- Cs2TeO2F4 (space group C2/m): r2SCAN+rVV10 density 4.97 g/cm³, energy relative to the most stable decomposition products -67 meV per atom, cohesive energy of the solid 3.78 eV per atom
- NaGa(SO4)2 (space group C2/m): r2SCAN+rVV10 density 3.40 g/cm³, energy relative to the most stable decomposition products -13 meV per atom, cohesive energy of the solid 4.55 eV per atom
- CsCl-type YZn: r2SCAN density 5.65 g/cm³, cohesive energy of the solid 3.18 eV per atom, electronic density of states at the Fermi level N(E_F) 0.95 per eV per atom
- KBiTe2 (space group R-3m): r2SCAN density 5.61 g/cm³, energy relative to the most stable decomposition products -54 meV per atom, cohesive energy of the solid 2.65 eV per atom
- HgIn4Sb4Te (space group R3m): r2SCAN density 5.99 g/cm³, energy relative to the most stable decomposition products 3 meV per atom, cohesive energy of the solid 2.49 eV per atom, electronic density of states at the Fermi level N(E_F) 0.00 per eV per atom
- Mo3B4 (space group Immm): r2SCAN density 8.18 g/cm³, energy relative to the most stable decomposition products 61 meV per atom, cohesive energy of the solid 6.38 eV per atom, electronic density of states at the Fermi level N(E_F) 0.42 per eV per atom
- cryolite-type Na3ScCl6: r2SCAN+rVV10 density 2.37 g/cm³, energy relative to the most stable decomposition products -5 meV per atom, cohesive energy of the solid 3.85 eV per atom
- TiNb3C4 (space group Cmmm): r2SCAN density 7.08 g/cm³, energy relative to the most stable decomposition products 2 meV per atom, cohesive energy of the solid 7.54 eV per atom, electronic density of states at the Fermi level N(E_F) 0.36 per eV per atom
- BaPtIn2 (space group Cmcm): r2SCAN density 8.61 g/cm³, energy relative to the most stable decomposition products -21 meV per atom, cohesive energy of the solid 3.91 eV per atom, electronic density of states at the Fermi level N(E_F) 0.41 per eV per atom
- CrTeCl (space group Pmmn): r2SCAN+rVV10 density 4.87 g/cm³, energy relative to the most stable decomposition products 41 meV per atom, cohesive energy of the solid 3.44 eV per atom, electronic density of states at the Fermi level N(E_F) 0.21 per eV per atom
- Ba2Al2I (space group P6_3/mmc): r2SCAN density 4.12 g/cm³, energy relative to the most stable decomposition products -70 meV per atom, cohesive energy of the solid 3.41 eV per atom, electronic density of states at the Fermi level N(E_F) 0.45 per eV per atom
- Pt2Cu2Be (space group I4/mmm): r2SCAN density 14.35 g/cm³, energy relative to the most stable decomposition products 16 meV per atom, cohesive energy of the solid 5.00 eV per atom, electronic density of states at the Fermi level N(E_F) 0.27 per eV per atom